{"formula": "tetragonal silicon disulfide", "case": "Co_Si", "xc": "r2SCAN with HSE06 band edges", "transition level ε(+/0) measured from the VBM [eV]": 0.62, "transition level ε(+/0) measured down from the CBM [eV]": 3.58, "transition level ε(0/−) measured from the VBM [eV]": 1.50, "transition level ε(0/−) measured down from the CBM [eV]": 2.70, "transition level ε(−/2−) measured from the VBM [eV]": 2.65, "transition level ε(−/2−) measured down from the CBM [eV]": 1.55}